When the Ga–Nb complex (GaSn–NbSn) in rutile SnO$_2$ (charge +1, spin 1/2, about Cs symmetry, nucleus: O with 1 Ga at 1.96 Å and 2 Sn at 2.09 to 2.10 Å, 2.78 Å from the atom with the most spin, mean of 2 alike) is calculated with hybrid DFT (HSE06), the smallest-magnitude principal value of the ¹⁷O hyperfine tensor is 1.32 MHz, the oxygen-17 hyperfine interaction tensor eigenvalue with the middle absolute value is 1.48 MHz, the largest-magnitude principal value of the ¹⁷O hyperfine tensor is -13.2 MHz and the core spin-polarisation contribution to A$_{iso}$(¹⁷O) is 3.81 MHz.